DFT results

Within PBEsol+D3(BJ), ordered HgTe0.5S0.5 (P-4m2, tetragonal) is found to have an energy of mixing ΔE_mix (reference states: HgTe and HgS, both in space group F-43m) of 29.58 meV atom⁻¹.